{"formula": "α-cristobalite SiO2(101) with 4.9 single silanols per nm²", "case": "O atom (in C6H18N3O3Zr; bonded to H and O; donating an H bond to O) of the adsorbed product of the step O-Zr(NMe2)3* + O3 → O-Zr(NMe2)2(NMeCH2-OOOH)* (earlier: Zr(NMe2)4 binds at O-H and loses NMe2 as HNMe2), coverage 0.61 per nm²", "xc": "r2SCAN on r2SCAN+rVV10 geometries", "remark": "the product may have lower forms", "ground-state Bader charge of O [e]": -0.60}
{"formula": "monoclinic HfO2", "sg": "P21/c, no. 14", "case": "fluorine substitutional on oxygen neighboring a strontium substitutional on hafnium (F_O–Sr_Hf), charge state -1, at the O site coordinated by 3 Hf at 2.04–2.14 Å", "xc": "r2SCAN", "Bader charge of one O atom 3.1 Å from the defect center [e]": -1.31, "Bader charge of one Hf atom 3.1 Å from the defect center [e]": 2.65, "⟨q_Bader⟩ over 2 O atoms at 3.3 Å from the defect centre [e]": -1.35, "Bader charge of one Hf atom 3.4 Å from the defect center [e]": 2.63, "⟨q_Bader⟩ over 2 O atoms at 3.5 Å from the defect centre [e]": -1.32, "Bader charge of one O atom 3.6 Å from the defect center (lower value of the 2 types at that distance) [e]": -1.36}
{"formula": "zircon-type ZrSiO4", "case": "phosphorus substitutional on silicon (P_Si), net charge -1 e", "xc": "r2SCAN", "⟨q_Bader⟩ over 3 O atoms at 1.5 Å from the defect centre [e]": -1.46, "Bader charge of one O atom 2.3 Å from the defect center [e]": -1.19, "Bader charge of one Si atom 2.9 Å from the defect center [e]": 3.14, "Bader charge of one Zr atom 2.9 Å from the defect center [e]": 2.72, "Bader charge of one O atom 3.0 Å from the defect center [e]": -1.44, "Bader charge of one Zr atom 3.2 Å from the defect center [e]": 2.74}
{"formula": "bixbyite In2O3", "case": "silicon substitutional on indium neighboring a titanium substitutional on indium (Si_In–Ti_In), charge +2, on the In site with 6 O at 2.13 to 2.23 Å, atom: O with 1 Si at 1.69 Å and 2 In at 2.33 to 2.47 Å, 1.7 Å from the defect", "xc": "r2SCAN", "ground-state Bader charge of O [e]": -1.49, "shift in the QTAIM atomic charge of O from its value in the defect-free crystal [e]": -0.20}
{"formula": "HfZrO4", "sg": "Pc", "case": "Ta on Hf's site next to a vacancy of O, polar orthorhombic phase, Hf and Zr in alternate (001) planes, charge -3, on the O site with 2 Zr at 2.04 to 2.16 Å and 1 Hf at 2.13 Å", "xc": "r2SCAN", "Bader charge of one O atom 5.3 Å from the defect center [e]": -1.35}
{"formula": "bare wurtzite ZnO(10-10) surface", "case": "surface O atom (bonded to Zn, and to W of the adsorbate; 2.0 Å above the adsorbate-free surface's top heavy atom) beside the adsorbed product of the step WF5* → WF4* + F* (earlier: WF6 dissociates at its bond to F), coverage = 0.75/nm2", "xc": "r2SCAN on r2SCAN+rVV10 geometries", "remark": "the product may have lower forms", "ground-state Bader charge of O [e]": -0.98}
{"formula": "adsorbate-free β-Ga2O3(010)", "case": "O atom (in OH; bonded to H, and to 2 Ga of the surface) of the adsorbed product of the step H2O → OH* + H* (H2O dissociates at a bond to H), coverage = 0.73/nm2", "xc": "r2SCAN on r2SCAN+rVV10 geometries", "remark": "the surface is metastable, as it has a lower form; the product may have lower forms", "ground-state Bader charge of O [e]": -1.27, "O Bader charge (core-hole state, incl. hole charge) [e]": -0.80, "extra electrons in the adsorbate's Bader volumes with the core hole relative to the ground state (overestimate of charge transfer)": 0.36}
{"formula": "amorphous Al2O3 with 7.2 OH groups/nm²", "case": "O atom (bonded to C and Hf, and to Al of the surface) of intact adsorbed Hf(OiPr)4, coverage = 0.45/nm2", "xc": "r2SCAN on r2SCAN+rVV10 geometries", "remark": "one small patch, and a learned potential made the glass; the surface is metastable, as it has a lower form", "ground-state Bader charge of O [e]": -1.36, "O Bader charge (core-hole state, incl. hole charge) [e]": -0.78, "extra electrons in the adsorbate's Bader volumes with the core hole relative to the ground state (overestimate of charge transfer)": 0.12}